crystal & system & theory & remark & result \\
\hline
P-4m2 Si$_3$Ge with 1.9×10²⁰ N atoms/cm³ occupying 1.56% of the Ge positions & ordered alloy, neutral dopants (periodic supercell), pristine r2SCAN lattice, site symmetry C$_s$, spin-orbit coupling excluded & LAK on r²SCAN geometries & not checked against measurements; another form is close in energy, and other methods may prefer it & dopant-induced shift ΔE of the lowest-lying sublevel of the majority-spin valence-band edge -0.023 eV; weight of the valence band maximum (VBM) state in its lowest split level, majority spin 61 %; doping-induced shift of the second-lowest level of the split valence band edge (majority spin) 0.048 eV; 2nd-lowest E$_v$ sublevel spectral weight (majority spin) 31 % \\
cubic SrTiO$_3$ (Pm-3m) with Mo/(Mo+Ti) = 12.5% (2.1×10²¹ cm⁻³) & neutral dopants arranged periodically, fixed undoped r2SCAN cell, without spin-orbit interaction & LAK on r²SCAN geometries & not checked against measurements; its carriers are neither clearly free nor bound & dopant-induced shift ΔE of the lowest-lying sublevel of the majority-spin valence-band edge -0.226 eV; weight of the valence band maximum (VBM) state in its lowest split level, majority spin 18 %; doping-induced shift of the second-lowest level of the split valence band edge (majority spin) -0.082 eV; 2nd-lowest E$_v$ sublevel spectral weight (majority spin) 81 % \\
wurtzite CdS (P63mc) with I on 1.39% of the S sites (2.8×10²⁰ cm⁻³) & periodic array of neutral dopants, at the undoped r2SCAN+rVV10 lattice, no spin-orbit coupling & r2SCAN & not checked against measurements & ΔE on doping of the lowest split VBM level -0.238 eV; spectral weight of the lowest VBM-derived level 7 %; doping-induced shift of the second-lowest VBM-derived level 0.005 eV; share of the valence-band-edge spectral weight in the second-lowest split level 91 % \\
anatase TiO$_2$ (I41/amd) with a 6.25% Ge fraction on the Ti sublattice (1.8×10²¹ cm⁻³) & neutral dopants arranged periodically, fixed undoped r2SCAN cell, without spin-orbit interaction & r2SCAN & not checked against measurements & ΔE on doping of the lowest split VBM level -0.064 eV; spectral weight of the lowest VBM-derived level 33 %; doping-induced shift of the second-lowest VBM-derived level 0.063 eV; share of the valence-band-edge spectral weight in the second-lowest split level 66 % \\
MgZnO$_2$ (Pmc2₁) with Mo replacing 3.12% of the Zn atoms, a dopant density of 6.6×10²⁰ cm⁻³ & ordered alloy, periodic array of neutral dopants, at the undoped r2SCAN lattice, site symmetry 1, no spin-orbit coupling & TASK on r²SCAN geometries & not checked against measurements; another form is close in energy, and other methods may prefer it; its carriers are neither clearly free nor bound & dopant-induced shift ΔE of the lowest-lying sublevel of the majority-spin valence-band edge -0.086 eV; weight of the valence band maximum (VBM) state in its lowest split level, majority spin 37 %; doping-induced shift of the second-lowest level of the split valence band edge (majority spin) 0.019 eV; 2nd-lowest E$_v$ sublevel spectral weight (majority spin) 54 % \\
GaN (P63mc) at a doping level of 2.7×10²¹ cm⁻³ (6.25% substitution of N by P) & neutral dopants arranged periodically, fixed undoped r2SCAN cell, without spin-orbit interaction & HSE06 on r²SCAN geometries & not checked against measurements; the valence band edge is ill-defined & ΔE on doping of the lowest split VBM level -0.256 eV; spectral weight of the lowest VBM-derived level 56 %; doping-induced shift of the second-lowest VBM-derived level 0.896 eV; share of the valence-band-edge spectral weight in the second-lowest split level 37 % \\
cubic BN (F-43m) with Cd/(Cd+B) = 3.12% (2.7×10²¹ cm⁻³) & neutral dopants arranged periodically, fixed undoped r2SCAN cell, without spin-orbit interaction & HSE06 on r²SCAN geometries & not checked against measurements; the valence band edge is ill-defined & dopant-induced shift ΔE of the lowest-lying sublevel of the majority-spin valence-band edge -0.595 eV; weight of the valence band maximum (VBM) state in its lowest split level, majority spin 50 %; doping-induced shift of the second-lowest level of the split valence band edge (majority spin) 0.506 eV; 2nd-lowest E$_v$ sublevel spectral weight (majority spin) 43 % \\
heavily oxygen-doped BP (F-43m, 2.7×10²¹ dopant atoms/cm³ on 6.25% of the phosphorus sites) & periodic doping, neutral charge state, lattice vectors held at pristine r2SCAN values, 3m symmetry at the dopant, SOC off & LAK on r²SCAN geometries & not checked against measurements & dopant-induced shift ΔE of the lowest-lying sublevel of the majority-spin valence-band edge -0.343 eV; weight of the valence band maximum (VBM) state in its lowest split level, majority spin 16 %; doping-induced shift of the second-lowest level of the split valence band edge (majority spin) -0.250 eV; 2nd-lowest E$_v$ sublevel spectral weight (majority spin) 58 %; majority-spin doping shift of the third-lowest VBM split level 0.534 eV; SW of the third-lowest valence-band-edge sublevel, majority spin 12 % \\
heavily vanadium-doped SiGe (F-43m, 1.5×10²¹ dopant atoms/cm³ on 6.25% of the silicon sites) & periodically doped ordered alloy, neutral impurities, r2SCAN cell parameters from before doping, excluding SOC & r2SCAN & not checked against measurements & dopant-induced shift ΔE of the lowest-lying sublevel of the majority-spin valence-band edge -0.287 eV; weight of the valence band maximum (VBM) state in its lowest split level, majority spin 77 %; doping-induced shift of the second-lowest level of the split valence band edge (majority spin) 1.761 eV; 2nd-lowest E$_v$ sublevel spectral weight (majority spin) 15 % \\
4H-SiC (P63mc) with a substitutional Mn concentration of 1.3×10²¹/cm³ (2.78% of Si lattice sites) & neutral dopant in a periodic supercell, quasi-cubic site with 4 C neighbors, undoped r2SCAN lattice parameters, 3m site symmetry, without SOC & LAK on r²SCAN geometries & not checked against measurements; another form is close in energy, and other methods may prefer it & dopant-induced shift ΔE of the lowest-lying sublevel of the majority-spin valence-band edge -0.124 eV; weight of the valence band maximum (VBM) state in its lowest split level, majority spin 84 %; doping-induced shift of the second-lowest level of the split valence band edge (majority spin) 1.628 eV; 2nd-lowest E$_v$ sublevel spectral weight (majority spin) 11 % \\
SiGe (F-43m) with V on 6.25% of the Ge sites (1.5×10²¹ cm⁻³) & ordered alloy, periodic array of neutral dopants, at the undoped r2SCAN lattice, no spin-orbit coupling & LAK on r²SCAN geometries & not checked against measurements & dopant-induced shift ΔE of the lowest-lying sublevel of the majority-spin valence-band edge -0.241 eV; weight of the valence band maximum (VBM) state in its lowest split level, majority spin 79 %; doping-induced shift of the second-lowest level of the split valence band edge (majority spin) 1.519 eV; 2nd-lowest E$_v$ sublevel spectral weight (majority spin) 9 %; majority-spin doping shift of the third-lowest VBM split level 2.070 eV; SW of the third-lowest valence-band-edge sublevel, majority spin 9 % \\
S-doped InGaZnO$_4$ (R3m, 2.78% of O sites substituted, 1.4×10²¹ cm⁻³) & Ga and Zn in separate layers, periodic neutral dopants, site beside 1 Ga and 3 Zn, undoped r2SCAN lattice, site symmetry m, no SOC & TASK on r²SCAN geometries & not checked against measurements; another form is close in energy, and other methods may prefer it & ΔE on doping of the lowest split VBM level -0.328 eV; spectral weight of the lowest VBM-derived level 29 %; doping-induced shift of the second-lowest VBM-derived level 0.243 eV; share of the valence-band-edge spectral weight in the second-lowest split level 60 % \\